{"formula": "Ni2Mn7Sb8", "sg": "No. 8", "xc": "r2SCAN meta-GGA", "net magnetization [Bohr magnetons per atom]": 1.53}
{"formula": "IrY2Si3", "sg": "No. 191", "xc": "r2SCAN meta-GGA", "net magnetization [Bohr magnetons per atom]": 0.00}
{"formula": "MoSi2", "sg": "No. 66", "xc": "DFT (PBE)", "net magnetization [Bohr magnetons per atom]": 0.00}
{"formula": "BeScLiP2", "sg": "No. 156", "xc": "r2SCAN meta-GGA", "net magnetization [Bohr magnetons per atom]": 0.00}
{"formula": "PuRb2Cl6", "sg": "No. 186", "xc": "r2SCAN+rVV10", "remark": "the magnetic order is undecided", "net magnetization [Bohr magnetons per atom]": 0.44}
{"formula": "SrB4O7", "sg": "Cm", "xc": "r2SCAN meta-GGA", "net magnetization [Bohr magnetons per atom]": 0.00}
{"formula": "λ-SmBO3", "xc": "DFT (PBE)", "remark": "4f moments left out", "net magnetization [Bohr magnetons per atom]": 0.00}
{"formula": "LiGdPb", "sg": "P63mc", "xc": "r2SCAN meta-GGA", "net magnetization [Bohr magnetons per atom]": 0.00}
{"formula": "LuCl2F", "sg": "No. 194", "xc": "r2SCAN+rVV10", "net magnetization [Bohr magnetons per atom]": 0.00}
{"formula": "ThIrGe3", "sg": "I4mm", "xc": "r2SCAN meta-GGA", "net magnetization [Bohr magnetons per atom]": 0.00}
{"formula": "NiCdFr2F6", "sg": "No. 225", "xc": "r2SCAN+U", "net magnetization [Bohr magnetons per atom]": 0.00}
{"formula": "WHfY2O8", "sg": "No. 82", "xc": "r2SCAN meta-GGA", "net magnetization [Bohr magnetons per atom]": 0.00}